Calculated properties

nitrided SiO2 on the polar faces of 4H-SiC, Si atom (bonded to 4 O at 1.57 to 1.79 Å; 2.8 Å from the defect's centre; 5.0 Å into the amorphous SiO2 from the interface at the C face (000-1) of 4H-SiC) at an O vacancy (charge +2; 2.3 Å into the amorphous SiO2 from the interface at the C face (000-1) of 4H-SiC) in a stack / PBEsol ΔSCF on HSE06 geometries (remark: atoms' shifts narrowly missed their lab check; one small model of the interface; the frozen core made Si's shifts 12% too large in test molecules; includes this model's interface dipole) / Si 2p binding energy shift due to final-state effects, relative to the average inside the 4H-SiC with the defect absent: 1.54 eV